When lead zirconium titanium oxide (Pb4Zr3TiO12) [I4mm] is calculated with DFT-HSE06, the computed VBM–CBM gap is 3.28 eV.

We ran DD-RSH-CAM with spin-orbit coupling on NbRhSn [F-43m] and found that its computed VBM–CBM gap is 1.04 eV.